Ag2HgSnSe2S2 (C2)
functional: r2SCAN meta-GGA
remark: doubtful: the gap is so narrow that the bands may be crossed or inverted
theoretical electronic band gap: 0.13 eV

Ba2SrAu3O6 (C2/m)
functional: DFT-LDA
DOS within ~0.4 eV of E$_F$: 1.035 states/eV per atom
formation energy referenced to the R$\bar{3}$m phases of BaAuO$_2$ and SrAuO$_2$: 1.379 meV per atom